Calculated properties

Task: estimate the r2SCAN+rVV10 result for Cs₈HI₄Br₃ (space group R-3m).
Answer: average Bader charge of Cs 0.82 e, average Bader charge of H -0.79 e, average Bader charge of I -0.81 e and average Bader charge of Br -0.84 e

Task: estimate the DFT-r2SCAN result for AgAuIn₂ (space group Amm2).
Answer: nearest-neighbour Ag–In distance 2.82 angstrom and nearest-neighbour Au–In distance 2.83 angstrom

Task: estimate the DFT-r2SCAN result for RhPt₈ (space group I4/mmm).
Answer: formation energy -0.01 eV/atom

Q: What does DFT-HSE06 give for C7H2Cl3N (space group P21/c)?
A: The theoretical E_g^dir is 4.33 eV and the theoretical SOC-corrected band gap is 4.33 eV.

Task: estimate the DFT-r2SCAN result for La₃Ga₂Al₃ (space group Cmcm).
Answer: imaginary dielectric function ε_2 (interband only) at 3 eV 12 and imaginary dielectric function ε_2 (interband only) at 5 eV 9.0

Task: estimate the DFT-r2SCAN result for K₃ReH₈ (space group I-42m).
Answer: Bader volume averaged over K sites 21.5 Å³, Bader volume averaged over Re sites 16.3 Å³ and Bader volume averaged over H sites 9.5 Å³

Q: What does r2SCAN shifted to the HSE06 gap give for Rb2BaH4 (space group I-42d)?
A: The refractive index for 589 nm light polarised normal to the c axis is 1.83 and the c-axis refractive index at 589 nm is 1.85.

Task: estimate the r2SCAN shifted to the HSE06 gap + spin-orbit coupling result for KBiMgS₃ (space group P2₁/m).
Answer: refractive index (589 nm, 15° from c) 2.40, index of refraction at 589 nm along a principal axis tilted 27° from a 2.85 and n (E ∥ b, λ = 589 nm) 3.03

Q: What does DFT-r2SCAN give for CaCu₄Ag₈ (space group I4/mmm)?
A: The calcium electric field gradient (V_zz) is -0.26 ×10²¹ V/m², the EFG asymmetry parameter η at the Ca site is 0.00, the Ca quadrupolar coupling constant C_Q (absolute value) is 0.260 MHz, the highest nuclear quadrupole resonance frequency of calcium is 0.056 MHz, the copper electric field gradient (V_zz) is -2.73 ×10²¹ V/m² and the EFG asymmetry parameter η at the Cu site is 0.92.

Task: estimate the DFT-r2SCAN result for K₃La(PO₄)₂ (space group P2₁/m).
Answer: effective hole mass parallel to a 8.7 m_0, hole effective mass along [010] 11 m_0 and hole effective mass m_h* normal to the (001) plane 26 m_0

Task: estimate the r2SCAN+U result for MgInVO₄ (space group C2/m).
Answer: net magnetization 0.00 μ_B/atom

Q: What does DFT-r2SCAN give for Ca₃AuO (space group Pm-3m)?
A: The Ca 3d partial density of states at the Fermi level per eV per Ca atom is 0.32, the Au 5d partial density of states at the Fermi level per eV per Au atom is 0.040 and the O 2p partial density of states at the Fermi level per eV per O atom is 0.026.